Simulation summary

Formula & Symmetry & Method & Remark & Softest optical mode frequency at q = 0 (negative if unstable) [cm⁻¹] \\
\hline
TaNb$_{4}$Se$_{2}$S$_{2}$ & C2/m & PET-OMat-S (machine-learned potential) & - & 97.71 \\
BaMgO$_{2}$ & Pnma & DFT-r2SCAN & - & 30.24 \\
TiNi$_{4}$ & I4/m & DFT-PBEsol & - & 169.7 \\
Co2Pd2Ni5 & C2/m & MACE-MPA-0 (machine-learned potential) & - & 128.3 \\
CuClI & P$\bar{1}$ & SevenNet-0 (machine-learned potential) & - & 20.04 \\
Co$_{3}$Cu$_{5}$ & R$\bar{3}$m & MEAM (force field) & - & 45.34 \\
Ir$_{2}$PdSn$_{4}$ & R$\bar{3}$m & DFT-PBEsol & - & 66.01 \\
NaIn$_{2}$I$_{3}$ & Immm & PET-OMat-S (machine-learned potential) & - & 24.48 \\
Ba$_{3}$Sr$_{4}$ & I4/mmm & DFT-PBEsol & - & 36.43 \\
Ca$_{2}$Ni$_{3}$CuSi$_{2}$ & P3m1 & PET-OMat-S (machine-learned potential) & - & 54.93 \\
BaMo$_{3}$Te$_{3}$ & P6$_{3}$/m & PET-MAD-S 1.6 (machine-learned potential) & - & 48.07 \\
V$_{3}$Mo$_{2}$Ru & Cmmm & DFT-PBEsol & - & 147.7 \\
MgHg$_{2}$ZnS$_{4}$ & R3m & DFT-PBEsol & - & 22.20 \\
Zr4IrGa & I422 & DFT-PBEsol & - & 68.62 \\
Na$_{2}$TlNbO$_{4}$ & I$\bar{4}$2m & MACE-MPA-0 (machine-learned potential) & doubtful: it relaxed to a cell whose proportions differ from the given one's by over 8% & 49.76 \\
WAlN$_{2}$ & P3m1 & PET-OMAD-S (machine-learned potential) & - & 60.99 \\